{"formula": "Ti3Mo2Pt", "sg": "P4/mmm", "case": "at 6 GPa", "xc": "EAM (force field)", "average volume per atom [Å³/atom]": 15.9}